| Crystal | Symmetry | System | Functional | Lattice constant a [Å] | Lattice constant b [Å] | Lattice constant c [Å] | Density [g/cm³] | Mean distance to the nearest neighbour [Å] | Shortest distance from S to its first shell of neighbours [Å] |
|---|---|---|---|---|---|---|---|---|---|
| Cd4S3Te | Amm2, no. 38 | +3% (010) biaxial strain | DFT (PBE) | 4.448 | 8.426 | 12.56 | 4.751 | 2.628 | 2.569 |